Calculated properties

compound; symmetry; functional; calculated band gap [eV]
Au2AgHf; Pmmn; r²SCAN; 0.00
K3NaMg2Cl8; P-3m1; HSE06; 6.29
Sn2Pd8Se; C2/m; r²SCAN; 0.00
BiGaAlSe4; P4/nnc; HSE06; 2.90
AgKClF; P63mc; HSE06; 3.55
KNa4FeO4; Pbca; HSE06; 3.59
SnRh4As3; Pm; r²SCAN; 0.00
PtZn2Li3O6; C2/m; HSE06; 0.00
pyrochlore Ti2Lu2O7; -; HSE06; 4.32
TlCu6O8Cl; Fm-3m; HSE06; 0.00
NbOs3K2O12; C2; HSE06; 1.06
Np3YLi4Se8; R-3m; HSE06; 1.42
Ti3Pb4TeO13; R3m; HSE06; 2.40
PuCu2K2Se4; C2/m; HSE06; 0.58
Pd12CoFe6; R-3; r²SCAN; 0.00
Bi2ZnRa2; Ibam; HSE06; 0.78
BaOs2O6; P-31m; HSE06; 2.14
HfCu2SeS2; C2/m; HSE06; 1.52
MnNa2I5; Cm; HSE06; 0.07
RbTl2PbBr5; Immm; HSE06; 3.09
Cu2Te2O5Cl2; P-4; HSE06; 3.41
MnCr3(PO4)6; P1; HSE06; 1.12
Mg2GeTe4; Pnma; HSE06; 1.12
Gd3Ru2Ge3; Cmcm; r²SCAN; 0.00